Simulation summary

4H-SiC (P63mc), B on Si's site next to interstitial O, 4H polytype, charge 0, spin 1/2, on the hexagonal site of Si, about C1 symmetry, nucleus: Si with 4 C at 1.86 to 1.91 Å, 1.86 Å from the atom with the most spin; PBEsol on HSE06 geometries; Voronoi spin population of the atom 0.000 electrons
β-Si3N4 (P63/m), C on Si's site next to a vacancy of N, charge 0, spin 1/2, on the N site with 3 Si at a mean 1.73 Å, about Cs symmetry, nucleus: N with 1 C at 1.46 Å and 2 Si at 1.76 to 1.78 Å, 1.46 Å from the atom with the most spin, mean of 2 alike; r2SCAN on HSE06 geometries; Voronoi spin population of the atom 0.049 electrons
rutile SnO2 (P42/mnm), Fe on Sn's site, charge 0, spin 2, about D2h symmetry, nucleus: Sn with 6 O at 2.05 to 2.11 Å, 3.16 Å from the atom with the most spin, mean of 2 alike; r2SCAN on HSE06 geometries; Voronoi spin population of the atom 0.007 electrons
elemental silicon (Si), point defect Cr$_{Si}$, charge -1, spin 3/2, about C3v symmetry, nucleus: Si with 3 Si at 2.32 to 2.36 Å and 1 Cr at 2.43 Å, 2.43 Å from the atom with the most spin, mean of 3 alike; r2SCAN on HSE06 geometries; Voronoi spin population of the atom -0.100 electrons
baddeleyite-type hafnium(IV) oxide, point defect Sn$_{Hf}$, charge +1, spin 1/2, about C1 symmetry, nucleus: Hf with 7 O at 2.04 to 2.24 Å, 2.24 Å from the atom with the most spin; HSE06; Voronoi spin population of the atom -0.013 electrons; p-projected spin magnetization within the atom's PAW sphere -0.001 electrons; atomic d spin population ρ$_d$ (PAW sphere) -0.012 electrons
hafnon (hafnium(IV) silicate), point defect F$_{O}$, charge 0, spin 1/2, about Cs symmetry, nucleus: Si with 3 O at 1.61 to 1.62 Å and 1 Si at 2.66 Å, with the most spin; PBEsol on HSE06 geometries (remark: this charge is never the stable one); Voronoi spin population of the atom 0.412 electrons
alpha-quartz silicon(IV) oxide, point defect Sn$_{Si}$, charge -1, spin 1/2, about C1 symmetry, nucleus: Si with 4 O at 1.57 to 1.63 Å, 3.37 Å from the atom with the most spin; PBEsol on HSE06 geometries (remark: a lower, rearranged state exists); Voronoi spin population of the atom 0.004 electrons
zincblende Si$_{0.5}$Ge$_{0.5}$ (No. 216), point defect V$_{Ge}$, an ordered alloy, charge -2, spin 1, about D2d symmetry, nucleus: Ge with 4 Si at 2.40 to 2.43 Å, 2.43 Å from the atom with the most spin, mean of 8 alike; r2SCAN on HSE06 geometries (remark: a lower, rearranged state exists; the state is in doubt); Voronoi spin population of the atom 0.020 electrons
gallium monoarsenide (GaAs), point defect N$_{i}$, charge 0, spin 1/2, about C2v symmetry, nucleus: Ga with 4 As at 2.46 to 2.49 Å, 6.28 Å from the atom with the most spin, mean of 2 alike; r2SCAN on HSE06 geometries; Voronoi spin population of the atom 0.009 electrons
anatase (titanium(IV) oxide), point defect Y$_{Ti}$, charge +1, spin 1, about D2d symmetry, nucleus: Y with 6 O at 2.14 to 2.33 Å, part of the defect, 2.33 Å from the atom with the most spin; r2SCAN on HSE06 geometries (remark: a lower, rearranged state exists); Voronoi spin population of the atom -0.004 electrons
hexagonal lanthanum sesquioxide (No. 164), point defect O$_{i}$, charge +1, spin 1/2, about Ci symmetry, nucleus: La with 7 O at 2.29 to 2.73 Å, 2.6 Å from the atom with the most spin, mean of 2 alike; r2SCAN on HSE06 geometries (remark: this charge is never the stable one); Voronoi spin population of the atom -0.001 electrons
indium gallium zinc oxide (InGaZnO$_4$) (No. 10), point defect Ir$_{Ga}$, Ga and Zn ordered in rows, charge +3, spin 1/2, about Cs symmetry, nucleus: In with 6 O at 2.12 to 2.31 Å, 3.71 Å from the atom with the most spin, mean of 2 alike; HSE06; Voronoi spin population of the atom 0.001 electrons; integrated s spin density inside the atomic PAW sphere -0.002 electrons; atomic d spin population ρ$_d$ (PAW sphere) 0.002 electrons
aluminium nitride (AlN), point defect P$_{Al}$, charge -1, spin 1/2, about Cs symmetry, nucleus: P with 2 N at 1.77 Å, part of the defect and with the most spin; HSE06 (remark: this charge is never the stable one); Voronoi spin population of the atom 0.502 electrons; integrated s spin density inside the atomic PAW sphere 0.028 electrons; p-projected spin magnetization within the atom's PAW sphere 0.300 electrons; atomic d spin population ρ$_d$ (PAW sphere) 0.010 electrons
diamond (carbon), point defect Cu$_{C}$, charge +1, spin 1, about C3v symmetry, nucleus: C with 3 C at 1.50 Å and 1 Cu at 1.82 Å, 1.82 Å from the atom with the most spin; r2SCAN on HSE06 geometries; Voronoi spin population of the atom -0.014 electrons
sinoite (disilicon dinitride oxide), H$_{i}$–Al$_{Si}$ complex, charge -1, spin 1/2, about C1 symmetry, nucleus: Si with 1 O at 1.64 Å and 3 N at 1.68 to 1.74 Å, 3.1 Å from the atom with the most spin; r2SCAN on HSE06 geometries (remark: this charge is never the stable one); Voronoi spin population of the atom 0.001 electrons